First-principles data

1. CmPS3 (P-1): r²SCAN+rVV10 formation energy per atom -1.23 eV/atom
2. AgSbTe (P2/c, #13): r²SCAN+rVV10 atomic volume 30.5 Å3/atom
3. nitinol (TiNi) (Pnma, #62): r2SCAN formation energy per atom -0.40 eV/atom; vs experiment: TiNi (B2, Pm-3m): formation enthalpy = -68 kJ/mol
4. Fe3Rh4Cd (Im-3m): r2SCAN formation energy per atom -0.16 eV/atom
5. Y4Be4B4O20H8 (P1, #1): r²SCAN+rVV10 crystallographic density D_x 3.90 g/cm^3, energy above the convex hull of competing phases 44 meV atom⁻¹, crystal binding energy relative to isolated atoms 5.94 eV/atom
6. LaAl4Si3 (P-1): r2SCAN formation energy per atom -0.21 eV/atom
7. MgV3O4 (Pm-3m): r²SCAN+U bulk modulus B_0 180 GPa
8. V2BaSb2 (P4/mbm, #127): r2SCAN formation energy per atom -0.47 eV/atom